* methylated amorphous SiO2 (a model of SiOCH), with 2.8 Si-CH3 and 1.4 OH per nm², reaction HexSH → C6H13S* + H* (by S-H scission, opening one of the surface's Si-O bonds; HexSH = hexanethiol), 1.45 nm² cell: HSE06-D3(BJ)//r2SCAN+rVV10 (remark: r2SCAN+rVV10 missed its lab check on barriers; one patch of a glass that a learned potential made; the slab may have a lower form) activation barrier from the adsorbed state 1.88 eV, apparent barrier (transition state vs. separated reactants) 0.90 eV
* Si₀.₅Ge₀.₅(100)-(2×1) with one H per dimer atom, etch step (*Ge)2(*GeH)SiH + HF(g) → (*Ge)2SiHF + *GeH2 (HF breaking the Si-Ge dimer bond), bonded neighbors of one Si in the initial state: H (1.49 Å), Ge (2.38 Å), Ge (2.39 Å), Ge (2.44 Å), lateral cell area 1.22 nm²: r2SCAN+rVV10 (remark: this method missed its lab check on barriers; one random arrangement of the alloy) activation energy from the adsorbed state 1.45 eV, energy of the transition state relative to the isolated reactants 1.22 eV, reverse activation barrier, E_a,rev 2.38 eV, max_(i<j) (E_j − E_i) along the reaction path 1.45 eV